According to r2SCAN+rVV10, the reaction SiMe3Cl → SiMe3* + Cl* (dissociative adsorption) on pristine TiN(100) surface (1.16 nm² cell) (remark: its electronic state is in doubt) has a transition-state interatomic distance of the Si–Cl bond broken in the reaction of 2.43 Å and a lower bound on the TS imaginary frequency of 150 1/cm.
According to rev-vdW-DF2, the transition state for diffusion of H into the Al-terminated θ-CuAl2(001) surface (the most weakly bound atom of an adsorbed layer of 9.6 H atoms/nm² (7 per cell), with the others left on the surface, between its most stable site up to 2.15 Å deep and that 2.15 to 5 Å deep) (remark: the saddle leads to a state with another adatom moved) has a H vibrational frequency (lower of two transverse modes, frozen lattice) of 624 1/cm and a wavenumber ν̃ of the higher of two localised H modes across the path in a static lattice of 1183 1/cm.
According to r²SCAN, the Σ7 (111) twist grain boundary in rock-salt MgO (remark: not checked against measurements) has a W_sep referenced to bulk-cut surfaces after relaxation of 10.00 J m⁻² and a work of cohesion of the perfect crystal across the grain-boundary planes of 11.49 J m⁻².
At the r2SCAN+rVV10 level, the reaction MoF6 → MoF5* + F* at a full inhibitor layer of acetic acid (bound by AcOH → C2H3O2* + ½ H2; 7.4 per nm²) on bare W(110) (1.48 nm² cell) (remark: the inhibitors move aside, over an unknown barrier) shows an atoms-in-molecules (AIM) charge of the reacting W atom at the transition state of 0.14 e, an atoms-in-molecules (AIM) charge of the reacting Mo atom at the transition state of 2.96 e and an atoms-in-molecules (AIM) charge of the reacting F atom at the transition state of -0.68 e.
At the ωB97M-V/SMD//B3LYP-D4 level, the breaking of the Si-O bond in a cluster model of SiO₂, Si(OSiH₃)₂(OCH₃)-OSiH₃, on reaction with HF₂⁻ in the aqueous phase (3 further explicit waters, etchant at 1 mol/L, associative path) (remark: this method missed its lab check) shows a maximum Gibbs energy rise from the reactants or any minimum to a later transition state at 25 °C of 55.8 kJ mol⁻¹, a base-10 logarithm of the per-bond Eyring rate in s⁻¹ at 25 °C and an etchant concentration of 1 mol L⁻¹ of 3.0 and a log_10 of the per-bond second-order Eyring rate constant (M⁻¹ s⁻¹) at 25 °C in the dilute limit of 3.0.
At the PBE0-D3(BJ)//ωB97X-D3(BJ) level, the gas-phase dissociation HfF(NMe2)2 → Hf(NMe2)2 + F (remark: not checked against measurements) shows a bond dissociation energy at 0 K of 6.74 eV.
According to HSE06 on r2SCAN+rVV10 geometries, nonpolar orthorhombic Pbcn Hf₀.₅Zr₀.₅O₂ co-doped with 12.5% Nb on the cation sublattice and 6.25% N on the anion sublattice (stress-free, one quasi-random Hf14Zr14Nb4O60N4 cell) (remark: not checked against measurements) has a relative energy (polar Pca2_1 phase = 0) of 4.6 meV per formula unit.
At the scalar-relativistic CCSD(T) level, a neutral H atom interacting with a neutral O atom in vacuum (lowest electronic state found, relative to the separate atoms) (remark: not checked against measurements) shows an interaction energy at a separation of 0.6 Å of 4.768 eV, an interaction energy at a separation of 0.7 Å of -0.882 eV and an interaction energy at a separation of 0.8 Å of -3.427 eV.
At the r2SCAN+rVV10 level, the reaction SiH3Cl(g) → SiH2Cl* + H* (dissociative adsorption) at two neighbouring rebonded atoms at a step's foot (bare Si and bare Si) on clean Si(001)-2×1 with rebonded SB steps (4.73 nm² cell) (remark: not checked against measurements; the steps were kept buckled, though a level form with spins is lower in some methods) shows an adsorption energy before reaction (negative if bound) of -0.49 eV.
According to PBEsol, polar orthorhombic ZrO₂ (space group 29) with a cation-site Sn fraction of 12.5% (stress-free, one quasi-random Zr28Sn4O64 cell, lowest unconstrained path found for polarization reversal in 32 formula units) (remark: not checked against measurements; the saddle is unconfirmed) has a switching barrier E_b of 27.6 meV per formula unit.
At the r2SCAN ΔSCF on r2SCAN+rVV10 geometries level, a C atom (in C5HF6O2, which has no bond to the surface; bonded to O and 2 C; one of 2 alike) of reacted hexafluoroacetylacetone (enol) (split into C5HF6O2 (with no bond to the surface) and H (on O)) on hydroxylated α-Al₂O₃(0001) slab carrying 15.3 bridging OH groups per square nanometer of surface (coverage 0.73 per nm²) (remark: not checked against measurements; other products may be lower) shows an initial-state part of the C 1s shift (relative to C bonded to O and 2 C in gaseous Hhfac, 1.23, 1.43 and 1.54 Å from its heavy neighbours) of -1.79 eV.
According to PBEsol, polar orthorhombic (Pca21) Hf0.5Zr0.5O2 with La on 6.25% of the cation sites and compensating vacancies on 1.56% of the O sites ((001) film at +2% biaxial strain, one quasi-random Hf15Zr15La2O63 cell, uniform polarization reversal with oxygen crossing the cation planes, through Pbcm) (remark: not checked against measurements) has a switching barrier E_b of 146.4 meV per formula unit, an E_reversed − E_initial (dopants fixed in place) of 6.6 meV per formula unit and a P_s = ΔP/2 along the c axis of 68.7 μC cm⁻².